- LaAuGa6 (P4/mmm, #123): PBEsol density of states within about 0.2 eV of the Fermi level 0.271 states/eV per atom